SnGeSe2 (Pm), +2.4% shear strain between [001] and [010] | PBEsol | mean distance to the nearest neighbour 2.694 Å | shortest distance from Se to its first shell of neighbours 2.619 Å | longest distance from Se to its first shell of neighbours 3.247 Å
monoclinic ordered Sn0.25Si0.75O2 (C2), in the GeSi3O8 lattice | PBEsol | mean distance to the nearest neighbour 1.652 Å | mean distance from the Sn site to its 4 nearest neighbours 1.945 Å
Co2Ni3CuAl6 (Cm), -4.5% uniaxial strain along [001], other dimensions held | PBE | mean distance to the nearest neighbour 2.392 Å | shortest distance from Cu to its first shell of neighbours 2.409 Å | longest distance from Cu to its first shell of neighbours 2.900 Å
Cu2Sb2Se5, freestanding sheet, biaxially strained in plane by +1% | PBE | mean distance to the nearest neighbour 2.696 Å | height between the outermost atoms 12.47 Å | shortest distance from Cu to its first shell of neighbours 2.617 Å | longest distance from Cu to its first shell of neighbours 2.673 Å
tetragonal niobium arsenide NbAs (I4_1md), (001)-plane biaxial strain: +2.4%, cell clamped out of plane | PBEsol | mean distance to the nearest neighbour 2.637 Å | shortest distance from Nb to its first shell of neighbours 2.637 Å | longest distance from Nb to its first shell of neighbours 2.660 Å
cubic cadmium zinc indium oxide CdZnIn4O8 (F-43m), ε = +1.5% along [001], all other strain components zero | r2SCAN | mean distance to the nearest neighbour 2.141 Å | shortest distance from Cd to its first shell of neighbours 2.187 Å | longest distance from Cd to its first shell of neighbours 2.187 Å
tetragonal ordered Sr0.5Ca0.5Br2 (P4/nmm), in the SrPbBr4 lattice | r2SCAN+D3(BJ) | mean distance to the nearest neighbour 2.911 Å | mean distance from the Ca site to its 5 nearest neighbours 2.850 Å
monoclinic Bi5S12Sb3 (Pm), in the Bi5Sb3Se12 lattice | r2SCAN | mean distance to the nearest neighbour 2.574 Å | mean distance from the S site to its first shell of neighbours 2.825 Å
cubic CuAl2 intermetallic (Fm-3m), in the PtAl2 lattice | PBE | mean distance to the nearest neighbour 2.574 Å | mean distance from the Cu site to its 8 nearest neighbours 2.574 Å
trigonal As2MnO6 (P-31m), ε = -2.4% along [11-20], all other strain components zero | PBE | mean distance to the nearest neighbour 1.887 Å | shortest distance from As to its first shell of neighbours 1.846 Å | longest distance from As to its first shell of neighbours 1.863 Å
Na2Ga2Se3Te (P3m1), on the lattice of In2Ga2Se3Te | PBE+D3(BJ) | mean distance to the nearest neighbour 2.713 Å | mean distance from the Na site to its 4 nearest neighbours 2.873 Å
InPb2VO6 (Amm2), on the lattice of ScPb2VO6 | LDA | mean distance to the nearest neighbour 1.938 Å | mean distance from the In site to its 6 nearest neighbours 2.105 Å
tetragonal tantalum niobium vanadium oxide TaNbV2O10 (P4), [100], [001] shear strain component = +1.12% | PBEsol | mean distance to the nearest neighbour 1.738 Å | shortest distance from Ta to its first shell of neighbours 1.834 Å | longest distance from Ta to its first shell of neighbours 2.168 Å
tungsten molybdenum sulfide WMo2S6, freestanding sheet, biaxially strained in plane by +1.2% | PBE | mean distance to the nearest neighbour 2.422 Å | height between the outermost atoms 3.105 Å | shortest distance from S to its first shell of neighbours 2.421 Å | longest distance from S to its first shell of neighbours 2.424 Å
WMoO6, sheet, +0.75% biaxial strain in its plane | PBE | mean distance to the nearest neighbour 1.809 Å | height between the outermost atoms 6.429 Å | shortest distance from Mo to its first shell of neighbours 1.673 Å | longest distance from Mo to its first shell of neighbours 1.673 Å
orthorhombic FeCo3 intermetallic (Pmmm), ε = +2% along [010], all other strain components zero | PBEsol | mean distance to the nearest neighbour 2.445 Å | shortest distance from Fe to its first shell of neighbours 2.467 Å | longest distance from Fe to its first shell of neighbours 2.498 Å